Compound, Case, Method, Remark, Result
monoclinic As₂Se₃, "Al-on-As substitution, 4e site, 3-fold Se coordination, ⟨d⟩ = 2.42 Å", r2SCAN+rVV10 with HSE06 band edges, a further charge may be stable; a charge may not be stable; a lower state may be missing, q_min (lowest stable charge state) -2 e
"thermal ALD of Rh on Rh(111) from Rh(CH2CHCHCH2)Cp, then O2, then CH3OH", "doses: 10 Pa for 2 s then 100 Pa for 10 s then 100 Pa for 10 s, with 5 s purges", a mean-field microkinetic model on RPBE//rev-vdW-DF2 (worse than guessing on published processes), "this model missed its lab check; the precursor already loosens a ligand as it lands; the model has no sink for the precursor's carbon, so any that stays limits growth; no sign that the precursor is stable; near this end, the outcome rests on a by-product's vapour pressure, which is very unsure", "maximum deposition temperature within the ALD window, scanned from 50 to 400 °C 375 °C"
fluorine-passivated Si(100)-2×1 surface with one fluorine atom on each dimer atom, "etch step (*Ge)2(*GeF)SiF + HF(g) → (*Ge)(*GeF)SiF2 + *GeH (HF breaking the Si-Ge back bond; Ge in place of three of the site's Si neighbours), 1.18 nm² slab model", HSE06-D3(BJ)//r2SCAN+rVV10 with a ωB97M-V cluster correction, r2SCAN+rVV10 missed its lab check on barriers, activation energy Ea with respect to the adsorbed reactant state 1.62 eV; transition-state energy relative to the separated reactants 1.28 eV; backward barrier 1.91 eV
pristine Ru(0001), "reaction [C4H9S]* + Ru(tmm)(CO)3 → [C4H9S]Ru(tmm)(CO)2* + CO (Ru(tmm)(CO)3 = tricarbonyl(trimethylenemethane)ruthenium) at a full inhibitor layer of butanethiol (bound by BuSH → C4H9S* + ½ H2; 5.7 per nm²), slab cell with a surface area of 1.57 nm²", optB88-vdW//r2SCAN+rVV10, "not checked against measurements; from a constrained structure, not a true saddle", transition-state energy relative to the separated reactants 6.21 eV; reaction barrier from the adsorbed state 6.72 eV